Calculated properties

## WCo3PtNi3 [P-4m2]
DFT-LDA results
density of states within about 0.2 eV of the Fermi level: 1.155 states/eV per atom
spin polarisation near the Fermi level: -37.07 %
largest spin moment on one atom: 0.827 μB

## B2 HfCo, on the lattice of HfRu
DFT (PBEsol) results
density of states within about 0.2 eV of the Fermi level: 0.821 states/eV per atom
mean Fermi velocity: 3.591 10⁵ m/s
spin polarisation near the Fermi level: 3.77 %
largest spin moment on one atom: 0.995 μB
Drude plasma energy (mean over directions): 4.741 eV
resistivity times mean free path, ρλ (mean over directions): 10.66 10⁻¹⁶ Ω m²

## BaTaO3 [Pm-3m], +3% biaxial strain in the (111) plane
r2SCAN meta-GGA results
density of states within about 0.2 eV of the Fermi level: 0.260 states/eV per atom

## InC [Fm-3m]
PBEsol+SOC results
density of states within about 0.2 eV of the Fermi level: 0.519 states/eV per atom
mean Fermi velocity: 7.794 10⁵ m/s

## CaZn2N2 [P2/m]
DFT-LDA results
remark: doubtful: the average over energy may be far from the value at the Fermi level itself, and can even change the other way
density of states within about 0.2 eV of the Fermi level: 0.122 states/eV per atom

## simple cubic Sb, at 3 GPa
LAK results
remark: doubtful
density of states within about 0.2 eV of the Fermi level: 0.453 states/eV per atom

## WTiSi2 [Imm2], -0.5% uniaxial strain along [001]
DFT (PBEsol) results
density of states within about 0.2 eV of the Fermi level: 0.361 states/eV per atom
mean Fermi velocity: 5.301 10⁵ m/s
energy relative to the unstrained cell: 0.255 meV/atom
uniaxial stress, positive in tension: -0.893 GPa

## Pt3PdGe2Si2 [Pm], +0.8% uniaxial strain along [001]
DFT (PBEsol) results
density of states within about 0.2 eV of the Fermi level: 0.250 states/eV per atom
energy relative to the unstrained cell: 0.379 meV/atom
uniaxial stress, positive in tension: 1.194 GPa